{"formula": "Mg1 O6 Sn1 Sr1 Zr1", "sg": "I-4", "xc": "r2SCAN", "remark": "doubtful: the cell and its end members may not have kept one structure", "energy of mixing from Sr2SnZrO6 and Mg2SnZrO6 in the I4/m structure [meV/atom]": -19.46}